Computed values

[r²SCAN] niobium nitride (space group P-6m2, No. 187), Ag substitutional on N: Bader charge on Ag = -0.71 e, magnetic moment on the Ag atom = 0.16 Bohr magnetons, relaxation volume = 16.8 Å^3, shortest silver-niobium distance = 2.42 Å, shortest silver-nitrogen distance = 2.93 Å
[r²SCAN] one Ag interstitial in FSG (SiOF) with 7% F, total cell charge 0, mean over cells of the lowest-energy site (remark: the glass is a bond-switching model): Bader charge of Ag = 0.12 e, net spin moment = 1 Bohr magnetons